DFT results

Calculations on polar orthorhombic Hf0.5Zr0.5O2 (space group 29) with cation-site La at 6.25% and compensating O vacancies on 1.56% of the O sublattice (-2% biaxial strain relative to the polar phase's (001) plane, lowest-energy orientation for this phase, one Hf15Zr15La2O63 SQS cell) with r²SCAN+rVV10 yield a La effective coordination number of 6.5, a mean bond length around La of 2.393 Å, a Hf effective coordination number of 6.7, a mean bond length around Hf of 2.130 Å, a Zr effective coordination number of 6.5 and a mean bond length around Zr of 2.139 Å.
With r²SCAN+rVV10, we obtain for the reaction Hf(OtBu)4 → Hf(OtBu)3* + OtBu* (Hf(OtBu)4 = tetrakis(tert-butoxo)hafnium) on Ru(0001) (clean surface) (slab cell with a surface area of 1.57 nm²) (remark: crowded by its periodic images; the saddle may be that of another motion) a q_Bader of the reacting Ru atom at the transition state of 0.11 e, a q_Bader of the reacting Hf atom at the transition state of 2.37 e and a q_Bader of the reacting O atom at the transition state of -1.08 e.
Calculations on Ir(EtCp)(cod) adsorbed on Al/Ir-terminated IrAl(110) (cod: 1,5-cyclooctadiene) with optB88-vdW//rev-vdW-DF2 (remark: the same calculation in rev-vdW-DF2 missed its lab check) yield a binding energy to the surface (negative if bound) of -1.14 eV and a formation energy (reference species: Ir(s), CH4(g), H2(g)) of 14.24 eV.
Calculations on a W interstitial in arsenic(III) selenide (As2Se3) (C2/m) with r²SCAN+rVV10 with HSE06 band edges (remark: a lower state may be missing; this method missed its lab check on levels) yield a zero-phonon line energy E_ZPL for capture of a hole by the defect with charge 0 of 0.58 eV, a Franck-Condon shift dFC for capture of a hole by a center of charge 0 of 0.18 eV, a mean phonon energy Eph for capture of a hole by the 0 charge state of 18 meV, a Huang–Rhys factor (lower bound) for hole capture in the 0 charge state of 9.9, a ΔEb (classical, nonradiative hole capture, q = 0) of 0.22 eV and a FWHM at 300 K of the luminescence from hole capture by a centre of charge 0 of 0.23 eV.
With r²SCAN+rVV10, we obtain for pseudomorphic Ta on Mo(100) (remark: this method missed its lab check on wetting; the slab's magnetism may be an artefact) an energy cost per film atom of growing monolayer 1 from strain-free bulk metal (negative when wetting is favoured) of -0.33 eV, an energy change per atom on transferring metal from its unstrained bulk to monolayer 2 of -0.15 eV, an energy change per atom on transferring metal from its unstrained bulk to monolayer 3 of -0.16 eV, an excess surface energy of the monolayer-covered substrate over the bare substrate, bulk-metal reference of -0.53 J m⁻², a per-atom atomization energy of the first adsorbed monolayer, to free atoms and the bare substrate of 8.63 eV and an energy per atom to bury the first monolayer beneath the top substrate layer of 0.01 eV.
Calculations on O-vacancy defect in a-In-Ga-Zn-O of metal composition In:Ga:Zn = 4:2:3 (atomic) (mean of O bonded to 1 In and 2 Ga) with DFT-r2SCAN (remark: a learned potential made the glass; not checked against measurements) yield a ΔE vs the average O site for the +2 charge state of 0.04 eV.
With r²SCAN-D4/SMD//B3LYP-D4, we obtain for the oxidation of the Ge–Si bond in Ge(OSiH3)3-SiH3 (a cluster model of native-oxide-covered SiGe) by aqueous H2O2 (with 3 extra water molecules treated explicitly, 1 mol L⁻¹ etchant, oxidation via a multistep mechanism) (remark: this method missed its lab check; the change with temperature is unreliable; ωB97M-V's barriers for Ge and SiGe are far above those from measured etch rates) a base-10 logarithm of the per-bond Eyring rate in s⁻¹ at 80 °C and an etchant concentration of 1 mol L⁻¹ of 1.9.
With HSE06 on r²SCAN geometries, we obtain for an In atom (bonded to 6 O at 2.05 to 2.41 Å) in amorphous In-Ga-Zn oxide (In:Ga:Zn = 2:2:1) (defect-free, quenched sample 8) (remark: such values missed their lab check, which had only other elements; a learned potential made the glass) a C_Q(¹¹⁵In) of -267 MHz.